Computed values

PBEsol on r²SCAN+rVV10 geometries run on the 180° domain wall on (11-20) in wurtzite Al0.917Sc0.083N, the armchair inversion boundary, one random arrangement of 240 sites (remark: not checked against measurements) finished: γDW = 260 mJ/m², average activation energy per unit wall area for moving a flat domain wall by one step = 255 mJ/m²
r²SCAN+rVV10 run on clean Cu(111), reaction Ru(dmbd)(CO)3 → Ru(dmbd)(CO)2* + CO* (Ru(dmbd)(CO)3 = tricarbonyl(2,3-dimethylbutadiene)ruthenium) at a full inhibitor layer of ethanol (bound by EtOH → C2H5O* + ½ H2; 4.7 per nm²), less one molecule per cell,, 1.48 nm² of surface per supercell (remark: an unconfirmed saddle; the inhibitors move aside, over an unknown barrier) finished: q_Bader of the reacting Cu atom at the transition state = 0.15 e, q_Bader of the reacting Ru atom at the transition state = 0.65 e, q_Bader of the reacting C atom at the transition state = 0.71 e
r²SCAN molecular dynamics run on rearranged form of amorphous SiO2 with F, one impact of a neutral 25 eV Cl atom, projectile launched perpendicular to the surface, aimed to miss fluorine 1.4 Å deep by 0.56 Å and silicon 2.3 Å deep by 0.92 Å, 0 K substrate, depths taken from the highest host atom, negative above it (remark: one trajectory, not a mean; a learned potential made the glass) finished: nearest-neighbor distance of the projectile at t = 0.8 fs = 3.24 angstrom, nearest-neighbor distance of the projectile at t = 6.2 fs = 2.62 angstrom, nearest-neighbor distance of the projectile at t = 11.6 fs = 2.01 angstrom, nearest-neighbor distance of the projectile at t = 17.3 fs = 1.50 angstrom, nearest-neighbor distance of the projectile at t = 20.3 fs = 1.42 angstrom, nearest-neighbor distance of the projectile at t = 26 fs = 1.73 angstrom
r2SCAN meta-GGA run on underdense amorphous InGaZnO₄ of density 4.75 g/cm³, O atom (bonded to 1 In and 2 Ga; to 1 In, 1 Ga and 1 Zn without the defect; 1.56 Å from the defect) at an O vacancy (charge 0; the missing O was bonded to 2 Ga and 1 Zn; nearest metals Ga at 2.1 Å, Ga at 2.4 Å, Zn at 2.6 Å, In at 3.6 Å and In at 3.6 Å) (remark: not checked against measurements; a learned potential made the glass; with the core hole its sign may differ) finished: ΔEB(O 1s, initial state) with respect to the pristine-film O average = 0.41 eV, change in the atom's initial-state O 1s binding energy on introducing the defect = -0.22 eV
r²SCAN+rVV10 run on clean (100) surface of MgO, reaction MgCl2(NH3)* + 2 H* (on O) → Mg vacancy holding 2 H + MgCl2(NH3)(g) at a top Mg atom (originally bonded to 5 O), periodic surface cell, 1.41 nm² in area (remark: not checked against measurements; a state may be metastable) finished: energy change on desorption of the etch product = 2.98 eV
one-shot HSE06 on r²SCAN+rVV10 orbitals and geometries run on a free-standing (110) film of 8 cation layers cut from polar orthorhombic (Pca21) HfO2, polar axis c, with 1 HF taken up on each face per 36 Å² cell (remark: not checked against measurements; sensitive to the arrangement of H) finished: ionisation energy change ΔIE from the bare film (bulk band-edge reference, two-face average) = 1.41 eV
rev-vdW-DF2//r²SCAN+rVV10 run on HCl adsorbed on the hydroxylated (101̄0) surface of wurtzite ZnO carrying 3.0 terminal OH, 3.0 bridging OH and 3.0 H₂O per nm², coverage 0.75 per nm², reacted: split into Cl (unbound) and H (on O), 1 Cl-H bond opened (remark: not checked against measurements; other products may be lower) finished: reaction energy for chemisorption from the gas, with reaction at the surface (negative = exothermic) = -1.05 eV
r²SCAN+rVV10 run on SiMe3(OH) adsorbed on bare CoSi2(111), ending in a Si-Co-Si trilayer, undissociated, 0.91 molecules/nm² (remark: not checked against measurements) finished: adsorption energy E_ads (negative = exothermic) = -0.95 eV
PW6B95-D3(BJ)//ωB97X-D3(BJ) run on gas-phase reaction between AlH(CH₃)₂ and NH₂ yielding Al(CH₃)₂ and NH₃ by abstraction (remark: the same calculation in ωB97M-V missed its lab check on activation energies; the saddle lies below the separated products) finished: activation enthalpy ΔH‡ at 298 K for the doublet pathway from isolated reactants = -102.8 kJ/mol
r2SCAN meta-GGA run on Pt (platinum) (Fm3̄m), Cl–vacancy complex, Cl in 9-fold Pt coordination (remark: run without spin, though r2SCAN would give the crystal moments) finished: q_Bader(Cl) = -0.24 e, Cl Bader volume = 13.8 Å³
transition-state theory on PBEsol with r²SCAN+rVV10's prefactor run on single Ru adatom at a close-packed step on the Ir(100) surface (remark: the same calculation in r2SCAN+rVV10 missed its lab check on barriers; functionals disagree on its spin) finished: step-down hop rate per path at 25 °C = 3.5e-15 s⁻¹, step-down hop rate per path at 100 °C = 9.2e-10 s⁻¹, step-down hop rate per path at 250 °C = 0.0014 s⁻¹, step-down hop rate per path at 400 °C = 3.7 s⁻¹
ωB97M-V/SMD//B3LYP-D4 run on HF₂⁻ attack on a Si(CH₃)₂(NH₂)-NHSiH₃ cluster representing SiCN with Si–N bond rupture in aqueous medium, plus 3 explicit H2O, etchant conc. 1 M, proceeding associatively (remark: this method missed its lab check) finished: relative electronic energy of the pre-reactive complex (separated reactants set to zero) = -57.9 kJ/mol, electronic energy of TS1 (Si–F bond formation) relative to the isolated reactants = -29.4 kJ/mol, electronic energy ΔE of the first intermediate (an adduct) with the separated reactants as zero = -90.5 kJ/mol, ΔE_elec of transition state TS2 (2-fold H transfer) vs. separated reactants = -9.4 kJ/mol, Eel(INT2, adduct) − Eel(separated reactants) = -13.3 kJ/mol, Eel(TS3, Si–N breaking and H transfer) − Eel(separated reactants) = -13.7 kJ/mol
HSE06 on r²SCAN geometries run on amorphous In-Ga-Zn oxide (In:Ga:Zn = 1:3:2), O atom (bonded to 1 Ga and 2 Zn; 2.77 Å from the defect) at an O vacancy holding two H (charge 0; as two H on metals; the missing O was bonded to 2 Ga and 1 Zn; nearest metals Ga at 1.9 Å, Ga at 2.0 Å, Zn at 2.2 Å, Ga at 3.1 Å and Ga at 3.2 Å) (remark: such values missed their lab check; a learned potential made the glass) finished: NQCC C_Q for ¹⁷O = 5.45 MHz
HSE06 on r²SCAN+rVV10 geometries run on polar o-phase HfO₂ (Pca2_1) doped with Al on 6.25% of cation sites, with 1.56% of the O sites vacant for charge compensation and a further 1.56% vacant uncompensated, zero stress, single Hf₃₀Al₂O₆₂ SQS, homogeneous polarization switching via Pbcm, O ions crossing the cation planes finished: calculated energy band gap (at the transition state) = 2.12 eV
r2SCAN meta-GGA run on Al substituting for Ni at the Σ11 (113)[1-10] symmetric tilt grain boundary in fluorite NiSi2, substituting for Ni 1.9 Å from the boundary plane, one solute atom per 0.72 nm² (remark: not checked against measurements) finished: segregation energy relative to a substitutional site in bulk NiSi₂ (negative = favorable segregation) = -0.46 eV
PBEsol on HSE06 geometries run on Si(001)–SiO₂ interface, Si dangling bond (backed by three O) with B in place of the Si (charge 0; 3.3 Å into the amorphous SiO2 from the interface; nearest its centre are B at 0.0 Å, O at 1.4 Å and O at 1.4 Å) in a stack (remark: atoms' shifts narrowly missed their lab check; one small model of the interface) finished: defect-induced initial-state O 1s binding-energy shift averaged over 2 atoms 1.4 Å from the defect center (lower-valued of 2 site types at that distance) = 0.15 eV, defect-induced O 1s BE shift without final-state effects (one atom 1.4 Å from the defect center, higher signed value of the 2 site types there) = 0.19 eV, defect-induced initial-state ΔEB(Si 2p) for one atom at a distance of 2.7 Å from the defect center = 0.09 eV, defect-induced Si 2p core-level binding energy shift (initial-state approximation, mean of 2 atoms at 2.8 Å from the defect centre) = 0.11 eV, defect-induced initial-state ΔEB(O 1s) for one atom at a distance of 3.0 Å from the defect center = 0.02 eV, defect-induced O 1s core-level binding energy shift (initial-state approximation, mean of 2 atoms at 3.3 Å from the defect centre) = 0.04 eV
ωB97X-D3(BJ) run on gaseous Ir(allyl)2, name: bis(allyl)iridium finished: energy of zero-point vibrations = 3.890 eV
r²SCAN+rVV10 run on freestanding (111)-oriented Hf₀.₅Zr₀.₅O₂ thin film 4 cation layers thick, cut from the ferroelectric orthorhombic Pca2_1 phase, c as the polar axis, Hf and Zr alternating plane by plane, 1 by 2 supercell of area 91 Å² with 1 O²⁻ shifted to its positive face from its negative face (remark: not checked against measurements) finished: average bond length in cation layer 1 from the positive polar surface = 2.105 angstrom, average bond length in cation layer 2 from the positive polar surface = 2.137 angstrom, average bond length in cation layer 3 from the positive polar surface = 2.138 angstrom, average bond length in cation layer 4 from the positive polar surface = 2.113 angstrom
optB88-vdW//r²SCAN+rVV10 run on amorphous Si₃N₄ with 4.3×10¹⁴ cm⁻² NH₂ and 4.3×10¹⁴ cm⁻² NH, reaction N-H* + Hf(NMe2)4 → N-Hf(NMe2)3* + HNMe2 (Hf(NMe2)4 = tetrakis(dimethylamido)hafnium) at a full inhibitor layer of dichlorodimethylsilane (bound by SiMe2Cl2 + H* → SiC2H6Cl* + HCl; 2.6 per nm²), less one molecule per cell,, 1.16 nm² of surface per supercell (remark: not checked against measurements; its edge-sharing tetrahedra may be unusually reactive; one patch of a glass that a learned potential made; the slab has a lower form) finished: ΔE‡ relative to the separated reactants = -0.07 eV, ETS − EIS, with the adsorbed state as initial state (IS) = 1.07 eV, ETS(inhibited) − ETS(uninhibited), each at its best site = 0.87 eV, ΔE, separated reactants → adsorbed products = -1.20 eV, reaction energy from the separated reactants to the separated products = -0.70 eV
r²SCAN+rVV10 run on SiMe2(NMe2)2 adsorbed on bare W(110), coverage 0.88 per nm², reacted: split into SiC5H15N2 (on W) and CH3 (on W), 1 Si-C bond opened (remark: this method missed its lab check; other products may be lower) finished: reaction energy for chemisorption from the gas, with reaction at the surface (negative = exothermic) = -3.03 eV
ωB97M-V/SMD//B3LYP-D4 with no outer waters run on aqueous conversion of [Ta(C5HF6O2)(OH)4] (distorted octahedral, singlet, ligand bound by 2 carbonyl O) to [Ta(C5HF6O2)(OH)4(H2O)] (octahedral, singlet, ligand bound by 1 carbonyl O), balanced by liquid water; ligand, in any protonation state: hexafluoroacetylacetonate (remark: not checked against measurements) finished: change in standard Gibbs free energy at 25 °C = 24.3 kJ/mol
r2SCAN meta-GGA run on H interstitial at the SiO₂/Si₀.₇₅Ge₀.₂₅(001) interface (Si₀.₇₅Ge₀.₂₅ strained to Si), 8.3 Å into the Si0.75Ge0.25 from interface 1, bonded to 1 Ge + 1 Si at charge +1, bonded to 1 Si at charge -1, Fermi level at the VBM of Si0.75Ge0.25, against H2 molecules (remark: one site in one model; not checked against measurements) finished: formation energy of the defect with charge q = +1 = 1.29 eV, formation energy of the defect with charge q = 0 = 1.74 eV, formation energy of the defect with charge q = -1 = 1.78 eV
LAK on r²SCAN geometries run on a-InGaO (In:Ga = 1:5), Ga atom (neighbours O at 1.83, 1.91 and 1.91 Å; nearest metal Ga at 3.04 Å; 1.8 Å from the defect) with the most spin in its sphere at an O vacancy (charge +1; the missing O was bonded to 3 Ga; nearest metals Ga at 1.8 Å, Ga at 1.8 Å, Ga at 2.1 Å, Ga at 3.6 Å and Ga at 3.7 Å) (remark: not checked against measurements; a learned potential made the glass; the isotropic part lacks core polarization; this form is never the stable one in HSE06) finished: a_iso for ⁶⁹Ga = 2518 MHz, ⁶⁹Ga principal hyperfine coupling (smallest in magnitude) = 2448 MHz, principal ⁶⁹Ga hyperfine coupling constant of intermediate magnitude = 2449 MHz, largest-magnitude ⁶⁹Ga A-tensor principal component = 2658 MHz
HSE06 on r²SCAN geometries run on a-In–Ga–Zn–O with cation ratio In:Ga:Zn = 2:3:1, O atom (of those within 4 Å) whose 1s level changes most at an O vacancy holding one H (charge -1; with two electrons trapped on metals) (remark: such values missed their lab check; a learned potential made the glass; most sites may ionize in a larger cell; some sites include a lasting rearrangement of the glass; most sites are probably less stable than at charge +1) finished: mean abs(C_Q) of ¹⁷O over 6 sites = 4.54 MHz, unsigned ¹⁷O QCC (C_Q), min. over 6 sites = 3.04 MHz, maximum magnitude of the ¹⁷O quadrupolar coupling constant C_Q over 6 sites = 6.02 MHz, 1σ spread in the magnitude of C_Q(¹⁷O) across 6 sites = 1.26 MHz
a mean-field microkinetic model on r²SCAN+rVV10//rev-vdW-DF2 (worse than guessing on published processes) run on Mo growth on Mo(110) by thermal ALD, half-cycle A: Mo(CH₂CHCH₂)₄, half-cycle B: N₂H₄, doses: 10 Pa for 2 s then 100 Pa for 10 s, with 5 s purges (remark: this model missed its lab check; the precursor already loosens a ligand as it lands; the model has no sink for the precursor's carbon, so any that stays limits growth; saturation is unsure, as dense layers rebuild the surface; no growth of Mo, with solid C favoured; that may be false, as this functional puts deposition too far uphill; not yet steady) finished: net Mo growth per cycle at 100 °C = 0.00 atoms/nm²
r²SCAN+rVV10 run on Cu adatom on free-standing monolayer black phosphorus (remark: not checked against measurements) finished: binding energy of the free neutral atom to the sheet (positive if bound) = 2.60 eV
ωB97M-V/SMD//B3LYP-D4 with 12 explicit outer waters run on aqueous H2PO4⁻, singlet, protonated at phosphoryl O ×2; ligand, in any protonation state: phosphate finished: average total IAO charge on the outer-sphere water molecules = -0.22 e
HSE06 on r²SCAN+rVV10 geometries run on t-phase (P42/nmc) ZrO₂ with an uncompensated O-vacancy concentration of 3.12% of O sites, Zr₃₂O₆₂ supercell in its lowest-energy orientation, clamped to the 0% biaxially strained (001) plane of the polar phase (remark: not checked against measurements) finished: calculated energy band gap (counting any defect levels) = 1.95 eV
r²SCAN ΔSCF on r²SCAN+rVV10 geometries run on non-crystalline Al₂O₃ carrying 7.2 OH per nm² of surface, O atom (bonded to C and Al, and to Al of the surface) of intact adsorbed AlMe2(OiPr), adsorbed at an areal density of 0.90/nm² (remark: its lab check passed, but had no case like this; one small patch, and a learned potential made the glass; the surface is metastable, as it has a lower form; a bond of the surface opens) finished: binding energy Eb of the oxygen 1s level with respect to the vacuum level of the surface without adsorbates (calibrated to one measured line) = 537.11 eV, O 1s core-level shift with respect to the substrate line = 1.08 eV, initial-state contribution to the O 1s core-level shift relative to the substrate peak = 0.89 eV, core-hole screening contribution to the O 1s BE shift relative to the substrate signal = 0.19 eV
ωB97M-V//ωB97X-D3(BJ) run on gas-phase fragmentation pathway [SH]⁺ → [H]⁺ + S (remark: not checked against measurements) finished: dissociation energy at 0 K = 6.74 eV
HSE06-D3//r²SCAN+rVV10 run on PCl₃ on hydroxylated anatase TiO₂(001) with 4.7 terminal OH per nm², undissociated, 0.78 molecules/nm² (remark: not checked against measurements; the real surface's reconstruction is left out) finished: adsorption energy E_ads (negative = exothermic) = -0.67 eV
r2SCAN meta-GGA run on regular O site near the interface between amorphous InGa₃Zn₂O₈ and amorphous Al₂O₃ on top of it, 6.5 Å into the amorphous InGa3Zn2O8 from interface 2, total charge +1, reaction: O-H → H on another O, sought towards the channel's middle (remark: one path at one site in one model; the reactants have a lower arrangement; only H's modes are counted; not checked against measurements) finished: ZPE(TS) − ZPE(initial state), H isotope = -0.140 eV, zero-point energy of the transition state minus that of the reactant state, with deuterium = -0.099 eV, zero-point energy correction to the reverse barrier for hydrogen = -0.141 eV, zero-point correction to the reverse barrier with deuterium = -0.099 eV, reaction-energy shift from zero-point motion for ¹H = 0.000 eV, ΔZPE of reaction for D = 0.000 eV